DFT results

PBEsol on HSE06 geometries predicts that Ag on Si's site in 4H-SiC [P63mc] (4H polytype, charge +1, spin 1, on the hexagonal site of Si, about C1 symmetry, nucleus: Si with 4 C at 1.85 to 1.89 Å, 1.85 Å from the atom with the most spin) has a net spin on the atom (in its Voronoi cell) of 0.015 electrons.